{"compound": "ScInTe₂", "space_group": "R-3m, #166", "method": "PET-OMAD-S (machine-learned potential)", "GH [GPa]": 23.52, "VRH Young's modulus [GPa]": 57.76, "elastic stiffness c11 [GPa]": 64.45, "elastic stiffness c12 [GPa]": 16.60, "elastic stiffness c13 [GPa]": 24.86, "elastic stiffness c33 [GPa]": 56.77}
{"compound": "ScAl₂N₃", "space_group": "I-4m2, #119", "method": "PET-OMAD-S (machine-learned potential)", "GH [GPa]": 71.07, "VRH Young's modulus [GPa]": 187.8, "elastic stiffness c11 [GPa]": 318.0, "elastic stiffness c12 [GPa]": 66.90, "elastic stiffness c13 [GPa]": 144.2, "elastic stiffness c33 [GPa]": 229.9}
{"compound": "Ag₃VTe₄", "space_group": "P-43m, #215", "method": "PET-OMAD-S (machine-learned potential)", "GH [GPa]": 4.26, "VRH Young's modulus [GPa]": 11.60, "elastic stiffness c11 [GPa]": 25.62, "elastic stiffness c12 [GPa]": 8.19, "elastic stiffness c44 [GPa]": 2.52, "maximum phonon frequency at Γ (simulation cell) [cm-1]": 264.6}
{"compound": "Pt₂InSn", "space_group": "P4/mmm, #123", "method": "PET-OMAD-S (machine-learned potential)", "GH [GPa]": 13.33, "VRH Young's modulus [GPa]": 38.75, "elastic stiffness c11 [GPa]": 159.1, "elastic stiffness c12 [GPa]": 127.8, "elastic stiffness c13 [GPa]": 132.9, "elastic stiffness c33 [GPa]": 157.7}
{"compound": "Rh₅Cd", "space_group": "P4/mmm, #123", "method": "PET-OMAD-S (machine-learned potential)", "GH [GPa]": 119.8, "VRH Young's modulus [GPa]": 307.2, "elastic stiffness c11 [GPa]": 434.7, "elastic stiffness c12 [GPa]": 121.7, "elastic stiffness c13 [GPa]": 165.4, "elastic stiffness c33 [GPa]": 349.0}
{"compound": "Pd2CuAgSn8", "space_group": "I4/mmm", "method": "MACE-MPA-0 (machine-learned potential)", "GH [GPa]": 17.56, "VRH Young's modulus [GPa]": 48.42, "maximum phonon frequency at Γ (simulation cell) [cm-1]": 134.4, "alloy formation enthalpy from the P4/mmm parent compounds PdAgSn₄ and PdCuSn₄ [meV per atom]": 0.447, "Voigt-Reuss-Hill Poisson ratio ν_VRH": 0.379, "longitudinal sound velocity vl (polycrystalline) [km s⁻¹]": 3.443}
{"compound": "InMnGaF₆", "space_group": "P312, #149", "method": "PBEsol0", "GH [GPa]": 11.85, "VRH Young's modulus [GPa]": 32.19, "elastic stiffness c11 [GPa]": 77.62, "elastic stiffness c12 [GPa]": 49.76, "elastic stiffness c13 [GPa]": 23.35, "elastic stiffness c33 [GPa]": 36.07}
{"compound": "Ga₂BP₃", "space_group": "I-4m2, #119", "method": "PET-OMAD-S (machine-learned potential)", "GH [GPa]": 61.16, "VRH Young's modulus [GPa]": 152.9, "elastic stiffness c11 [GPa]": 190.0, "elastic stiffness c12 [GPa]": 40.77, "elastic stiffness c13 [GPa]": 69.88, "elastic stiffness c33 [GPa]": 176.8}
{"compound": "NbMn₄In", "space_group": "F-43m, #216", "method": "MACE-MPA-0 (machine-learned potential)", "GH [GPa]": 64.43, "VRH Young's modulus [GPa]": 171.4, "elastic stiffness c11 [GPa]": 245.4, "elastic stiffness c12 [GPa]": 129.8, "elastic stiffness c44 [GPa]": 69.27, "Voigt-Reuss-Hill Poisson ratio ν_VRH": 0.330}
{"compound": "BaSrSn₂N₄", "space_group": "I-4, #82", "method": "PET-OMAD-S (machine-learned potential)", "GH [GPa]": 30.65, "VRH Young's modulus [GPa]": 82.09, "maximum phonon frequency at Γ (simulation cell) [cm-1]": 647.0, "Voigt-Reuss-Hill Poisson ratio ν_VRH": 0.339, "longitudinal sound velocity vl (polycrystalline) [km s⁻¹]": 4.531, "vt (polycrystal) [km s⁻¹]": 2.236}
{"compound": "LaAgW2O8", "space_group": "I-4", "method": "PET-OMAD-S (machine-learned potential)", "GH [GPa]": 16.99, "VRH Young's modulus [GPa]": 47.64, "elastic stiffness c11 [GPa]": 107.2, "elastic stiffness c12 [GPa]": 64.67, "elastic stiffness c13 [GPa]": 68.46, "elastic stiffness c33 [GPa]": 112.7}
{"compound": "Cd₄HgTe₅", "space_group": "I-4m2, #119", "method": "Stillinger-Weber (force field)", "GH [GPa]": 18.74, "VRH Young's modulus [GPa]": 49.02, "elastic stiffness c11 [GPa]": 69.75, "elastic stiffness c12 [GPa]": 25.09, "elastic stiffness c13 [GPa]": 32.87, "elastic stiffness c33 [GPa]": 61.87}